Calculations on SiO2 (silicon(IV) oxide) (Cc, No. 9) with r²SCAN yield a calculated band gap of 6.3 eV. As measured, SiO2 (phase not stated) has a band gap of 9.0 eV (300 K).

Calculations on F3H6O3V (R3m, No. 160) (at 1.5 GPa) with GGA-PBEsol yield a calculated band gap of 0.3 eV.

Calculations on Li2TlGaSe4 (I-42m) (+4.5% shear strain between [001] and [110]) with HSE yield a calculated band gap of 1.5 eV.

Calculations on LiLuO2 (P63/mmc, No. 194) with GGA-PBEsol yield a calculated band gap of 2.7 eV.